Computed values

| Crystal | Case | Functional | Remark | Tensile surface stress along the 5.06 Å in-plane lattice vector (compression negative) [N/m] | Surface stress τ transverse to the 5.06 Å unit-cell edge (τ > 0 tensile) [N/m] | Shear surface stress along the 5.06 Å cell edge (absolute value) [N/m] |
|---|---|---|---|---|---|---|
| a free-standing (112) film of 8 cation layers cut from tetragonal (P42/nmc) Hf0.5Zr0.5O2 | indexed on a 3.6 × 3.6 × 5.2 Å cell, Hf and Zr in alternate planes, with 1 H2O taken up on each face per 37 Å² cell | r2SCAN+rVV10 | not checked against measurements; it may have no barrier to the lower form; only metastable | -1.84 | 2.69 | 0.48 |
| freestanding (001)-oriented ZrO₂ thin film 2 cation layers thick, cut from the ferroelectric orthorhombic Pca2_1 phase | polarization along c, per 27 Å² cell: 2 H₂O on each side, 1 H⁺ removed from the positive side and added to the negative side | r2SCAN+rVV10 | not checked against measurements | 0.01 | -1.16 | 0.40 |